CoNi3 (space group P63/mmc); PBEsol; volume: 10 Å³ per atom
Sc2HfSi (space group I-4); r²SCAN (remark: the magnetic order is undecided); largest atomic moment: 0.28 μB; magnetisation: 0.14 T; size of the spin polarisation at Fermi level: 14 %; lead of parallel spins over the best other order: 1 meV per magnetic atom
MgZr(BO3)2 (space group P312); r²SCAN; bulk modulus: 145 GPa
Ta4N5 (space group I4/m); r²SCAN; tensile strain at the peak stress: 12 %; ideal tensile strength along c: 41.6 GPa
NH4CuF3 (space group Fdd2); HSE06; mean altermagnetic splitting in HSE06: 0.056 eV
Nb5Fe3 (space group C2/m); r²SCAN; formation energy: 0.1 eV per atom
Fe2SeS2 (space group R-3m); r2SCAN+rVV10; formation energy: -0.4 eV per atom
Cu2ZnMnIn2O6 (space group Pm), start: r²SCAN+U; G0W0@r2SCAN+U; band gap by G0W0 from r2SCAN+U: 1.47 eV; least direct gap within one spin by G0W0 from r2SCAN+U: 1.63 eV; splitting of the conduction edge between the spins by G0W0 from r2SCAN+U: 0.00 eV; splitting of the valence edge between the spins by G0W0 from r2SCAN+U: 0.00 eV
Sc4Se5 (space group I4/m); r2SCAN+rVV10; calculated band gap: 0.0 eV
Al10Ge2O19 (space group Cmc2_1); r²SCAN; magnetic moment: 0.0 μB per atom
ZnSnSe2 (space group P2_1/m); r2SCAN+rVV10; density: 5.69 g/cm³; energy above competing phases: 24 meV/atom; cohesive energy: 3.27 eV/atom
Fe4Ni2Pt (space group Cmmm); r²SCAN; formation energy: -0.2 eV per atom
NiAs2O4 (space group P4_2/mbc); HSE06; mean altermagnetic splitting in HSE06: 0.025 eV
Sn2SiO4 (space group I41/amd); r2SCAN+rVV10; magnetic moment: 0.0 μB per atom
C2NF3 (space group P2_1/c); G0W0@r2SCAN; calculated least direct gap by G0W0 with spin-orbit coupling: 12.74 eV; calculated excess of the least direct gap over the band gap by G0W0 with spin-orbit coupling: 0.00 eV
CuMgO2 (space group C2/m); r2SCAN+U; shear modulus: 84 GPa; Young's modulus: 213 GPa
Cu4FeTiO6 (space group Cm); r2SCAN+U; volume: 12 Å³ per atom
LiCa2Cu4FeO8 (space group P-4m2); r2SCAN+U; magnetic moment: 0.0 μB per atom
double perovskite Ba2CaTeO6; r2SCAN+rVV10; magnetic moment: 0.0 μB per atom
CdMn2WO6 (space group R3); r2SCAN+U+rVV10; shear modulus: 52.7 GPa; Young's modulus: 141 GPa
PtO2(NO2)(NO3) (space group P21/m); r2SCAN+rVV10; volume: 12 Å³ per atom
Tl4O(CO3) (space group P2_1/m); r²SCAN; formation energy: -1.0 eV per atom
Ni2Pd3 (space group I4/mmm), (710) facet; r²SCAN; work function: 4.7 eV
Ti2NiGe2 (space group P-4m2); r²SCAN; magnetic moment: 0.0 μB per atom